Calculated properties

At the DFT-r2SCAN level, Cu3 Mg1 Si2 (Immm, orthorhombic) shows a width of hyperbolic range of 0.00 eV and a mean interband ε2 from 800 to 2500 nm of 39.

According to DFT-r2SCAN, ordered SrPd$_{2}$Sb$_{1.5}$P$_{0.5}$ (P$\bar{4}$m2, tetragonal) has a width of hyperbolic range of 0.00 eV and a mean interband ε2 from 800 to 2500 nm of 38.

According to r2SCAN+rVV10, As3 Sn1 Te4 Y8 (R$\bar{3}$m, rhombohedral) has a width of hyperbolic range of 0.00 eV and a mean interband ε2 from 800 to 2500 nm of 3.2.

According to DFT-r2SCAN, Rh3 Y1 (P6$_{3}$/mmc, hexagonal) has a width of hyperbolic range of 0.00 eV and a mean interband ε2 from 800 to 2500 nm of 57.

According to DFT-r2SCAN, Zr2Ti2In (I4/mmm) has a width of hyperbolic range of 0.00 eV and a mean interband ε2 from 800 to 2500 nm of 37.

According to DFT-r2SCAN, Al3 Ga4 Zn4 (P$\bar{1}$, triclinic) has a width of hyperbolic range of 0.00 eV and a mean interband ε2 from 800 to 2500 nm of 74.

According to DFT-r2SCAN, Ni1 Si1 Zr4 (I422, tetragonal) has a width of hyperbolic range of 0.00 eV and a mean interband ε2 from 800 to 2500 nm of 52.

At the DFT-r2SCAN level, Ga4 Ir2 Sc1 Y1 (Amm2, orthorhombic) shows a width of hyperbolic range of 0.00 eV and a mean interband ε2 from 800 to 2500 nm of 28.

At the DFT-r2SCAN level, Ca1 Se8 Ta4 (R$\bar{3}$m, rhombohedral) shows a width of hyperbolic range of 1.13 eV and a mean interband ε2 from 800 to 2500 nm of 18.

According to DFT-r2SCAN, ordered Ba$_{0.5}$Ca$_{0.5}$AgZn (P$\bar{3}$m1, trigonal) has a width of hyperbolic range of 0.00 eV and a mean interband ε2 from 800 to 2500 nm of 31.

At the DFT-r2SCAN level, ScNi2Zn4 (I4/mmm) shows a width of hyperbolic range of 0.00 eV and a mean interband ε2 from 800 to 2500 nm of 35.

According to DFT-r2SCAN, Ir2Cu3Zn3 (Pmmm) has a width of hyperbolic range of 0.00 eV and a mean interband ε2 from 800 to 2500 nm of 23.